According to crystal optics for second-harmonic generation (r2SCAN+rVV10's bands, shifted to HSE06's gap), GaAlN2 (P3m1) (wavelength: 1064) has a birefringence at 1064 nm of 0.030 and a shortest phase-matched harmonic of 672 nm.
According to crystal optics for second-harmonic generation (r2SCAN+rVV10's bands, shifted to HSE06's gap), NaGaSi2N4 (I-4) (wavelength: 1064) has a birefringence at 1064 nm of 0.024 and a shortest phase-matched harmonic of 840 nm.
At the an independent-particle absorption spectrum (r2SCAN+rVV10, shifted to G0W0's gap) level, monoclinic GeP (C2/m) shows a birefringence at 1064 nm of 0.056, a refractive index at 1064 nm of 3.49 and a calculated height of the onset of absorption above the band gap of 0.48 eV.
According to crystal optics for second-harmonic generation (r2SCAN's bands, shifted to HSE06's gap), Li2AlBS4 (I-4) (wavelength: 1064) has a birefringence at 1064 nm of 0.037 and a shortest phase-matched harmonic of 654 nm.
At the crystal optics for second-harmonic generation (r2SCAN+rVV10's bands, shifted to HSE06's gap) level, CsSnH3 (Cm) (wavelength: 1064) shows a birefringence at 1064 nm of 0.016.
At the crystal optics for second-harmonic generation (r2SCAN's bands, shifted to HSE06's gap) level, RbKCdSiS4 (I-4) (wavelength: 1064) shows a birefringence at 1064 nm of 0.075 and a shortest phase-matched harmonic of 507 nm.